r2SCAN+SOC run on Hf4NbMoC4N2 (C2) (remark: doubtful: it includes the strain energy of another functional's geometry) finished: E_mix (ref. Hf4NbMoN6 and Hf4NbMoC6, both Amm2) = -4.245 meV/atom